{"compound": "otherwise clean GaAs(001) with the β2(2×4) reconstruction", "system": "reaction Ga(C2H5)2* → GaC2H5* + H* + C2H4(g) (β-hydride elimination; the group's β H atom goes to a surface As atom that is two bonds from its site) at a threefold atom at the trench's edge and the dimer atom that it bears (Ga-H and As-Ga(C2H5)2), surface cell area 2.55 nm²", "method": "r2SCAN+rVV10", "H–As distance for the bond formed in the reaction, in the product [Å]": 1.52}